According to DFT (r2SCAN), (Ca, Si)-codoped w-GaN with Ca on 4.17% and Si on 4.17% of cation sites (stress-free, Ga₄₄Ca₂Si₂N₄₈ SQS supercell, one configuration, monodomain) (remark: not checked against measurements) has a piezoelectric constant e33 of 0.75 C/m², a piezoelectric constant e31 of -0.40 C/m², a piezoelectric constant e15 of -0.30 C/m² and a piezoelectric constant e31,f of a clamped film of -0.60 C/m².